Computed values

r²SCAN predicts that cubic PtSbS (P213, No. 198) has an atomic volume of 20 A^3/atom. WC gives monoclinic HgCu2GeSeTe3 (Cm, No. 8) (biaxially strained by +2.4% in the (001) plane, cell otherwise fixed) an electronic DOS in a window of about ±0.2 eV centered on the Fermi energy of 0.079 states/eV per atom.